| formula | space group | case | theory | remark | result |
|---|---|---|---|---|---|
| bare W(110) | - | reaction MoCp2H2 → MoH(C5H5)2* + H* (MoCp2H2 = bis(cyclopentadienyl)dihydridomolybdenum) at a full inhibitor layer of aniline (bound by aniline → C6H6N* + ½ H2; 2.0 per nm²), 1.48 nm² cell, gas at 10 Pa | transition-state theory on rev-vdW-DF2//r2SCAN+rVV10 | not checked against measurements; a spectator ligand has slipped on or left its metal; from a constrained structure, not a true saddle; with estimated vibrations | log10 of the rate constant of the reaction from the adsorbed state in s⁻¹ (250 °C) -0.1 |
| Al2O3/Al0.25Ga0.75N(0001) | - | N atom (bonded to 1 H at 1.02 Å and 3 Al at 1.92 to 1.93 Å; 1.1 Å into the Al0.25Ga0.75N from the interface at the N face (000-1) of Al0.25Ga0.75N) in a stack | HSE06 | one small model of the interface; the glass has partly ordered | intrinsic-atomic-orbital (IAO) charge of N (ground state) -0.98 e |
| zinc blende GeSi | - | Ru_Ge, ordered host, 1×10²⁰ defects per cm³ in charge state 0 | PBEsol (partly with r2SCAN force constants) + T-matrix and Boltzmann transport | the same calculation in r2SCAN missed its lab check; from a small supercell, whose images affect the defect strongly; the real, disordered material conducts heat much less well | lattice thermal conductivity at 300 K (with only the defect's mass change) 90.0 W/(m K); lattice thermal conductivity at 300 K (with only the defect's force-constant change) 77.2 W/(m K) |
| gaseous BCl(OH) | - | name: chloro(hydroxo)boron | ωB97M-V//ωB97X-D3(BJ) | - | B 2s share of the orbital emptied by vertical ionization 34 %; B 2p share of the orbital emptied by vertical ionization 31 %; Cl 3p share of the orbital emptied by vertical ionization 16 %; O 2p share of the orbital emptied by vertical ionization 10 %; share of the orbital emptied by vertical ionization that lies outside the free atoms' occupied shells 10 %; root-mean-square radius of the orbital emptied by vertical ionization 1.5 Å |
| InGaZnO4 (amorphous, low density, 5.24 g/cm³) | - | In atom (neighbours O at 2.11, 2.16, 2.19 and 2.29 Å; H at 1.77 Å; nearest metal Zn at 3.12 Å; 1.77 Å from the defect) at interstitial H (charge -1; as H on metal; nearest metals In at 1.8 Å, In at 2.9 Å, Zn at 3.3 Å, In at 3.4 Å and Zn at 3.5 Å) | r2SCAN ΔSCF | not checked against measurements; a learned potential made the glass; usually not the lowest form at this charge; without the cell's charged background, about 0.2 eV higher per unit of positive charge | core-level In 3d binding-energy shift (relative to its element's mean in the defect-free film) -0.23 eV |
| conversion of aqueous [Zn(C2H7NO)(H2O)4]²⁺ to [Zn(C2H7NO)(OH)(H2O)]⁺ and H⁺ accompanied by loss of 2 H2O molecules | - | ligand, in any protonation state: ethanolamine | ωB97M-V/SMD//B3LYP-D4 with no outer waters and a literature proton hydration energy | this method missed its lab check; the method's mean absolute error on like measurements is 4.1 log units | pKa at 25 °C 7.4; standard Gibbs energy of reaction at 25 °C 42.1 kJ/mol |
| gas-phase reaction TaCl4(OtBu) → TaCl3(OtBu) + Cl | - | - | a collision-limit estimate on PBE0-D3(BJ) | not checked against measurements | log10 of an upper bound on the high-pressure rate constant in s⁻¹ (200 °C) -24.1; log10 of an upper bound on the high-pressure rate constant in s⁻¹ (300 °C) -16.8; log10 of an upper bound on the high-pressure rate constant in s⁻¹ (400 °C) -11.7 |
| single ruthenium adatom at the Cu-substituted A step (square microfacet) of Ru(0001), Cu in every third edge site | - | - | PBEsol | the same calculation in r2SCAN+rVV10 missed its lab check on metal adatoms; the added element's arrangement is assumed | adsorption energy at the step's foot, from the free atom (negative if bound) -7.390 eV |
| gas-phase dissociation TiCl3(NEt2) → TiCl2(NEt2) + Cl | - | - | PBE0-D3(BJ)//ωB97X-D3(BJ) | not checked against measurements | bond dissociation energy at 0 K 4.12 eV |
| a-Nb2O5 | - | reaction Nb-O + H2O → Nb-OH + H-O of one molecule with one Nb-O bond, for cleavage of one 1.86 Å bond chosen for its low transition- and final-state energies, with attack on Nb bound to 5 O and the leaving O bridging 2 Nb at 110° | r2SCAN on r2SCAN+rVV10 geometries | barely checked against measurements; a learned potential made the glass; other bonds change too; probably about 0.2 eV too low, to judge by coupled cluster on molecules; the search is unsure in glasses with a metal; the attacked bond doesn't fully break | activation barrier (from the molecule's lowest state beside the bond) 0.72 eV |
| α-Al2O3 | R-3c | C on Al's site, charge +1, atom: O with 1 C at 1.30 Å and 1 Al at 2.01 Å, 1.3 Å from the defect | r²SCAN | - | Bader charge of O (ground state) -1.38 e; change in the Bader charge of O (from the perfect crystal) 0.29 e |
| a-InGaSnO_x (In:Ga:Sn = 4:1:1) | - | - | r²SCAN | a learned potential made the glass; not checked against measurements | share of linked metal-oxygen polyhedra that share a corner 70 %; share of linked metal-oxygen polyhedra that share an edge 29 %; share of linked metal-oxygen polyhedra that share a face 1 % |